First-principles data

Q: What does r²SCAN give for the Ca-Ni-Al compound CaNi₂Al (Fm3̄m)?
A: The bulk modulus K is 98 GPa.

Task: estimate the r²SCAN+rVV10 result for cesium tin oxide (Cs₂SnO₂) (P1̄).
Answer: magnetization M 0.00 μB/atom

Q: What does strained cells' stresses (r²SCAN) give for cubic antiperovskite Ca₃BiN?
A: The longitudinal elastic constant supplied to AMSET is 128 GPa.

Task: estimate the full matrix elements in PBEsol, on HSE06's bands result for AgCdInS3 (Cm).
Answer: mobility of holes computed using the full matrix elements 30 cm²/(V s)

Task: estimate the r²SCAN+rVV10 result for cesium lanthanum telluride (CsLaTe₂) (R3̄m).
Answer: κ_ph,a (300 K, r2SCAN BTE) 2.08 W/mK, lattice contribution to the thermal conductivity along b at room temperature (Boltzmann transport, r2SCAN meta-GGA) 2.08 W/mK, κ_L along c at room temperature (r2SCAN-BTE) 1.68 W/mK, phonon mean-free-path at a normalised accumulated thermal conductivity of 0.5 at room temperature (Peierls–Boltzmann equation, r²SCAN) 16.0 nm, isotope-pure κ_ph at room temperature, averaged over directions (BTE, r2SCAN) 1.96 W/mK and four-phonon (4ph) share of scattering among the phonons responsible for heat transport at room temperature from the Peierls–Boltzmann equation in r2SCAN 10.2 %

Q: What does linear response in r²SCAN give for scandium titanium nitride (Sc₂Ti₂N₃) (R3̄m) (spin-orbit: if heavy)?
A: The total EPC strength is 0.35.

Task: estimate the Boltzmann equation in r²SCAN result for Y2CrSbO7 (Imma) (remark: without scattering by spins).
Answer: lattice thermal conductivity anisotropy ratio κ_max/κ_min at room temperature (BTE, r2SCAN) 1.21, lattice thermal conductivity along the least conductive direction at room temperature (BTE, r2SCAN) 3.46 W/mK and r2SCAN BTE lattice thermal conductivity at room temperature, averaged over x, y and z 3.94 W/mK

Q: What does r²SCAN+rVV10 give for rubidium silver telluride (RbAg₃Te₂) (P1̄)?
A: The calculated VBM–CBM gap is 0.61 eV.